Computed values

| Compound | Symmetry | Case | Functional | Remark | Result |
|---|---|---|---|---|---|
| A-type dysprosium(III) oxide | - | O(i), at the allowed chemical potentials that minimize its formation energy | r²SCAN with HSE06 band edges | - | energy of defect formation with the Fermi level at the gap centre 0.91 eV |
| MgSnN2 | Pna21 | (010) surface, ending in MgSnN2 over MgSnN2, pattern: 2 of 2 that end so, from the bulk band edges | DFT-r2SCAN | - | ionization potential (IP) 5.59 eV |
| strontium yttrium oxide | Cmcm | V(Sr) | r²SCAN with HSE06 band edges | further charges may be stable | ZPL energy for electron capture by the -1 charge state 3.18 eV; Franck–Condon shift for electron capture at charge -1 1.19 eV; average phonon energy for electron capture in charge state -1 44 meV; lower limit on the Huang–Rhys factor for electron capture by a center of charge -1 27.2; classical NMP barrier (e⁻ capture, initial charge state -1) 0.84 eV; emission peak energy for radiative electron capture in charge state -1 1.99 eV |
| GeRhTe3 | R-3 | - | r²SCAN+rVV10 with HSE06 band edges | - | p-type doping limit above the VBM 0.26 eV; n-type Fermi-level limit below the conduction band edge -0.01 eV |